First-principles data

1. MgNi5AsP (C2/c): GGA-PBEsol D(E) averaged from about 0.4 eV below to about 0.4 eV above E_F 0.593 states/eV per atom, highest phonon frequency at q = 0 for the cell used in the calculation 441.7 1/cm, energy relative to the composition-weighted average of MgNi5P2 and MgNi5As2 in their Immm forms 5.722 meV/atom
2. Cs4BeP2 (R-3m): r²SCAN volume per atom 40.9 Å³/atom
3. Ag2Zn8Ga (C2/m), (001) surface, 6.3 Å film: HISS (remark: doubtful) D(E) averaged from about 0.2 eV below to about 0.2 eV above E_F 0.199 states/eV per atom
4. GaAlS3 (Pnma), (010)-oriented surface, 7.1 Å film: HISS theoretical minimum direct energy gap 4.348 eV
5. VMoTaO6 (P-421m), (100) surface, 9.5 Å film: HSE12 (remark: doubtful) theoretical minimum direct energy gap 0.728 eV
6. RhNi3 (Pm-3m), (111)-oriented surface, 8.2 Å film: DFT-LDA E_vac − E_F 5.49 eV
7. In4Al3P2As5 (Cm), Si atom occupying an As lattice site (site 1 of 5), 1 in 15: MACE-MPA-0 (machine-learned potential) energy of substitution 1.38 eV
8. TaMo3Se4Te4 (P1), neutral interstitial Te, 24-atom cell, from the pure elements: optB88-vdW (remark: doubtful: it includes the strain energy of another functional's geometry) formation energy 3.22 eV
9. Ti2PtSi2 (P4/mbm), (100)-oriented surface, 15.4 Å film: HSE theoretical energy gap 0.00 eV
10. Nb5TiC6 (C2/m): GGA-PBEsol lowest optical phonon frequency at Γ (imaginary shown as negative) 138.9 1/cm
11. ordered AlAs0.875Sb0.125 (Pmm2), Si atom occupying an Al lattice site (site 6 of 6), 1 in 16: r²SCAN (remark: doubtful) energy of substitution 2.03 eV
12. YFeC (P42/mmc), Sr substituting for Y, 1 in 8: r²SCAN+rVV10 D(E) averaged from about 0.4 eV below to about 0.4 eV above E_F 0.631 states/eV per atom, spin polarization around the Fermi energy -43.98 %, max. atomic spin moment m_s 2.025 μ_B
13. Mg4AuSn (R-3m), Mn substituting for Mg (10-fold site), 1 in 16: HSE energy of substitution 0.47 eV
14. Y6RuGa2 (P-62m): optPBE-vdW D(E) averaged from about 0.2 eV below to about 0.2 eV above E_F 1.165 states/eV per atom
15. RhPt2Ni2Al5 (P4/mmm), (110)-oriented surface, 4.2 Å film: r²SCAN+rVV10 D(E) averaged from about 0.2 eV below to about 0.2 eV above E_F 0.559 states/eV per atom
16. tetragonal rutile SnO2, Co atom occupying a Sn lattice site, 1 in 8: PBEsol+SOC total spin magnetic moment of the cell 1.001 μ_B, max. atomic spin moment m_s 0.727 μ_B, magnitude of the largest atomic orbital magnetic moment 0.067 μ_B
17. Hf2Ni2Sn (P42/mnm), (100) surface, 7.0 Å film: r²SCAN+rVV10 theoretical energy gap 0.00 eV
18. FeB (Cmcm), Sb atom occupying a Fe lattice site, 1 in 12: AM05 D(E) averaged from about 0.4 eV below to about 0.4 eV above E_F 0.785 states/eV per atom, spin polarization around the Fermi energy -45.17 %, total spin magnetic moment of the cell 13.74 μ_B, max. atomic spin moment m_s 1.573 μ_B
19. FePt5Zn4 (P4/mmm), (110)-oriented surface, 4.0 Å film: PBEsol+DMFT largest screened d-shell local moment in the paramagnetic phase 2.862 μ_B, largest instantaneous d-shell magnetic moment 2.975 μ_B
20. KBC4N4 (I41/a), neutral interstitial C, 40-atom cell, from the pure elements: LAK (remark: doubtful: it includes the strain energy of another functional's geometry) formation energy 2.37 eV
21. MgNb2S4 (Pnnm), (001)-oriented surface, 8.4 Å film: TASK electron affinity χ 3.58 eV
22. CaScZnGa (F-43m), (110)-oriented surface, 9.7 Å film: r²SCAN surface energy γ 0.96 J/m2
23. Rb3K3Pd3SiC5 (P31m), middle pair: mBEEF (remark: doubtful: it includes the strain energy of another functional's geometry) E_int of the pair (< 0 for attraction) 0.941 eV
24. Ti3WSi8 (C222), neutral vacancy on the Ti sublattice (site 1 of 2), 24-atom cell, from the pure elements: SCAN (remark: doubtful: it includes the strain energy of another functional's geometry) formation energy 3.50 eV